DFT results

the gas-phase dissociative electron attachment e⁻ + PCl2(NiPr2) → PCl2 + NiPr2⁻ / r2SCAN-D4//ωB97X-D3(BJ) (remark: not checked against measurements) / E_th (thermochemical, 0 K) 2.11 eV
a-TiO2, reaction Ti-O + HBr → Ti-Br + H-O of one molecule with one Ti-O bond, product side, one reacting bond of 1.92 Å picked for a low-energy TS, attacked Ti centre bearing 5 O, departing O bearing 3 Ti at 101° and 131° to the reacting bond / r2SCAN+rVV10 (remark: a learned potential made the glass; other bonds change too; the molecule falls apart with no barrier; the attacked bond doesn't fully break) / d(Ti–O) between the attacked and leaving atoms 2.14 Å / distance between the attacked Ti and the Br of the molecule 2.88 Å / r(Br_mol···H_transferred) 2.15 Å / internuclear distance r from the migrating H to the leaving-group O 1.00 Å
hexagonal gallium nitride, N self-interstitial next to a N self-interstitial, charge 0, C1 symmetry, local vibrational mode: the 5th highest of 7 found about its light atoms, shared by the defect's N and N, in a phonon gap / r2SCAN meta-GGA (remark: its lab check passed, but had no case like this) / harmonic vibrational frequency 437 cm-1 / harmonic LVM frequency (defect nitrogen pair as ¹⁵N¹⁵N instead of ¹⁴N¹⁴N) 428 cm-1 / harmonic LVM frequency with N-15 instead of N-14 at one site close to the defect 431 cm-1
Ti3AlC(001)/a-HfO2/Ti3AlC(001) MIM structure, Ti atom (bonded to 1 O at 2.08 Å, 1 C at 2.10 Å and 4 Al at 2.73 to 3.08 Å; bonded to the added O; 1.8 Å into the electrode from the electrode's outer plane) at O on C's site (2.0 Å into the electrode from the electrode's outer plane) in a stack / LAK ΔSCF on r2SCAN geometries (remark: atoms' shifts narrowly missed their lab check; one small model of the interface; the stack's own moments are left out) / Ti 2p core-level shift relative to the same atom in the defect-free structure 0.06 eV
ruthenium monosilicide (No. 221), vacancy-mediated Mo diffusion, at a Ru lattice site with a paired Ru vacancy, rich limits bounded by the pure elements or by spontaneously forming vacancies, no competing compounds included / RPBE on r2SCAN geometries (remark: the same calculation in r2SCAN missed its lab check; may not be converged with the cell's size; an upper bound; diffusion in real samples may be far faster) / Q with thermal equilibrium vacancies (Ru-rich limit) 4.44 eV / Q with thermal equilibrium vacancies (Si-rich limit) 3.97 eV
vacancy of B beside O on N's site in free-standing monolayer h-BN / dielectric-dependent range-separated hybrid r2SCAN (remark: an unsure charge correction; such values missed their lab check) / E(-/2-) - E_VBM 7.51 eV / Fermi-level position of the -1/-2 charge-state transition, with the vacuum level as zero -0.34 eV
interstitial H in amorphous In-Ga-Sn-Zn oxide (In:Ga:Sn:Zn = 2:1:1:2), 145-atom sample no. 2 / r2SCAN + transition-state theory (remark: a learned potential made the glass; not checked against measurements) / H/D isotope effect on diffusivity (D_H/D_D) at 100 °C 2.7 / H/D isotope effect on diffusivity (D_H/D_D) at 200 °C 2.2 / H/D isotope effect on diffusivity (D_H/D_D) at 300 °C 1.9 / H/D isotope effect on diffusivity (D_H/D_D) at 400 °C 1.8
reaction Ti(C6H6)2* → Ti(cyclo[CCHCHCHCHCH])(C6H6)* + H* on Si-terminated C54-TiSi2(111) precovered with 5.5 I per nm², lateral cell area: 1.82 nm² / rev-vdW-DF2 (remark: this method missed its lab check on clean surfaces' barriers; the barrier may be too low, as DFT didn't follow the whole path; it binds differently on the clean surface) / transition-state energy relative to that on the clean surface, both referenced to the gas phase 0.18 eV
hydroxylated α-Al2O3(1-102), with 4.1 terminal OH and 4.1 bridging OH per nm², band of the bend of OH bonded to three Al (the higher in wavenumber of 2 such; 4 modes per cell) at the reacting site before the step O-H* + HfCl4 → O-HfCl3* + HCl, 1.2 nm² cell / r2SCAN+rVV10 (remark: such values missed their lab check in r2SCAN+rVV10) / lower end of the band's harmonic frequency range 1228 cm-1 / max. harmonic freq. in the band 1258 cm-1
(101) surface of α-cristobalite SiO2 with 4.9 Q³ silanols per nm², reaction O-SiH3* + O → O-SiH2* + OH (hydrogen abstraction by a radical; following O-H* + SiH3(NiPr2) → O-SiH3* + HNiPr2; the grafted Si is bonded to one O of the surface), lateral cell size 1.63 nm² / r2SCAN+rVV10 / E_HOMO − E_vac of the slab before the reaction step -8.12 eV / slab LUMO energy relative to vacuum before the reaction step -1.52 eV / energy of the slab's highest occupied state with respect to vacuum after reaction and desorption of any gaseous byproduct -5.60 eV / vacuum-aligned lowest empty level of the slab after reaction and purge of any gaseous product -3.07 eV
amorphous In-Ga oxide (In:Ga = 1:1), O atom (bonded to 3 Ga; 3.24 Å from the defect) at an O vacancy with one H 3.2 Å away (charge -1; as H on metal; the missing O was bonded to 3 In and 1 Ga; the metals nearest to the vacant site are Ga at 1.7 Å, In at 1.8 Å, In at 2.5 Å, Ga at 3.6 Å and Ga at 3.7 Å) / r2SCAN meta-GGA (remark: not checked against measurements; a learned potential made the glass; metals trap two of the electrons, and in HSE06 such forms are almost never as stable as charge +1; without the cell's charged background, about 0.2 eV higher per unit of positive charge; with the core hole its sign may differ) / initial-state O 1s core-level binding energy shift relative to the O average in the defect-free film -0.19 eV / initial-state ΔBE(O 1s) vs. the same atom without the defect -0.24 eV
the reaction SiCl* + H* → HCl* + Si* on Si-terminated tetragonal MoSi2(112) precovered with 14.5 O per nm², 1.24 nm² cell / harmonic transition-state theory on rev-vdW-DF2 (remark: this method missed its lab check on clean surfaces' barriers; the surface itself rearranges; the layer rearranges into a higher form than its reference, and a lower one may exist; the layer has a lower arrangement that the search missed; the barrier may be too high, as the path starts above the reactants' lowest state; may include a further rebuilding of the surface) / log₁₀(k_−1/s⁻¹), reverse step, per site with θ = 1 for each reacting adsorbate, T = 300 °C -4.9